Calculated properties

[r2SCAN meta-GGA] Li3MgHg2 (P-3m1): Vzz(Hg) = 7.49 ×10²¹ V/m², EFG asymmetry parameter η at the Hg site = 0.00
[r2SCAN meta-GGA] AuTc(PO4)2 (P-1): Vzz(Au) = -22.7 ×10²¹ V/m², EFG asymmetry parameter η at the Au site = 0.60, absolute value of eQV_zz/h at the gold nucleus = 300 MHz, highest NQR transition frequency for Au = 159 MHz
[r²SCAN+rVV10] C10H8AuCl2N3O3 (C2/c): Vzz(Au) = -5.59 ×10²¹ V/m², EFG asymmetry parameter η at the Au site = 0.93, absolute value of eQV_zz/h at the gold nucleus = 73.9 MHz, highest NQR transition frequency for Au = 42.0 MHz
[r2SCAN meta-GGA] Li6TlIrO6 (R-3m): Vzz(Ir) = 28.9 ×10²¹ V/m², EFG asymmetry parameter η at the Ir site = 0.29, absolute value of eQV_zz/h at the iridium nucleus = 569 MHz, highest NQR transition frequency for Ir = 289 MHz
[r2SCAN meta-GGA] Ba4SrAu (P2_1/m): Vzz(Au) = -14.2 ×10²¹ V/m², EFG asymmetry parameter η at the Au site = 0.67
[r2SCAN meta-GGA] La3Mg3Ir2Pt (P-62m): Vzz(Ir) = 16.4 ×10²¹ V/m², EFG asymmetry parameter η at the Ir site = 0.00, absolute value of eQV_zz/h at the iridium nucleus = 324 MHz, highest NQR transition frequency for Ir = 162 MHz
[r2SCAN meta-GGA] Ca2RhIrO6 (C2/m): Vzz(Ir) = -3.04 ×10²¹ V/m², EFG asymmetry parameter η at the Ir site = 0.69, absolute value of eQV_zz/h at the iridium nucleus = 60.0 MHz, highest NQR transition frequency for Ir = 32.3 MHz
[r²SCAN+rVV10] Rb4CaCe3S8 (R-3m): Vzz(Ca) = 1.07 ×10²¹ V/m², EFG asymmetry parameter η at the Ca site = 0.00, absolute value of eQV_zz/h at the calcium nucleus = 1.05 MHz, highest NQR transition frequency for Ca = 0.225 MHz
[r2SCAN meta-GGA] NiRhPt2 (P4/mmm): Vzz(Pt) = 1.90 ×10²¹ V/m², EFG asymmetry parameter η at the Pt site = 0.00
[r2SCAN meta-GGA] LaScIr (Pnma): Vzz(Ir) = 44.0 ×10²¹ V/m², EFG asymmetry parameter η at the Ir site = 0.13, absolute value of eQV_zz/h at the iridium nucleus = 867 MHz, highest NQR transition frequency for Ir = 435 MHz
[r2SCAN meta-GGA] Rb2K6Au2O (P-31m): Vzz(Au) = -5.39 ×10²¹ V/m², EFG asymmetry parameter η at the Au site = 0.00, absolute value of eQV_zz/h at the gold nucleus = 71.3 MHz, highest NQR transition frequency for Au = 35.7 MHz
[r2SCAN meta-GGA] Na3AuGe4 (Pmmn): Vzz(Au) = -35.4 ×10²¹ V/m², EFG asymmetry parameter η at the Au site = 0.64, absolute value of eQV_zz/h at the gold nucleus = 468 MHz, highest NQR transition frequency for Au = 249 MHz
[r²SCAN+rVV10] NaAuPo (Pnma): Vzz(Au) = -35.1 ×10²¹ V/m², EFG asymmetry parameter η at the Au site = 0.46
[r2SCAN meta-GGA] La2AuGa (Amm2): Vzz(Au) = 29.9 ×10²¹ V/m², EFG asymmetry parameter η at the Au site = 0.05, absolute value of eQV_zz/h at the gold nucleus = 395 MHz, highest NQR transition frequency for Au = 198 MHz
[r2SCAN meta-GGA] Ba4NiAu (C2/c): Vzz(Au) = 7.03 ×10²¹ V/m², EFG asymmetry parameter η at the Au site = 0.44
[r²SCAN+rVV10] RhAu2Bi8 (C2/m): Vzz(Au) = -13.9 ×10²¹ V/m², EFG asymmetry parameter η at the Au site = 0.33, absolute value of eQV_zz/h at the gold nucleus = 184 MHz, highest NQR transition frequency for Au = 93.6 MHz